Calculated properties

Task: estimate the LAK on r²SCAN geometries result for an O atom (bonded to 1 In, 2 Ga and 1 Zn; 2.67 Å from the defect) at an O vacancy holding two H (charge 0; as two H on metals; the missing O was bonded to 2 In and 1 Ga; nearest metals In at 1.8 Å, Ga at 2.1 Å, In at 2.4 Å, Ga at 3.1 Å and Zn at 3.4 Å) in amorphous 3:1:2 indium-gallium-zinc oxide (remark: such values missed their lab check; a learned potential made the glass; includes a lasting rearrangement of the glass; the sign means little, as η is near 1).
Answer: oxygen-17 quadrupolar coupling C_Q -2.29 MHz

Q: What does HSE06 on r²SCAN geometries give for an O atom (bonded to 3 In and 1 Zn; 3.70 Å from the defect) at interstitial H (charge -1; as a hydroxyl; nearest metals Zn at 2.3 Å, Zn at 2.4 Å, Zn at 2.5 Å, In at 2.5 Å and Zn at 2.7 Å) in amorphous In-Ga-Zn oxide (In:Ga:Zn = 2:1:3) (remark: such values missed their lab check; a learned potential made the glass; it may ionize in a larger cell; metals trap two of the electrons, and in HSE06 such forms are almost never as stable as charge +1; includes a lasting rearrangement of the glass)?
A: The oxygen-17 quadrupolar coupling C_Q is 1.50 MHz.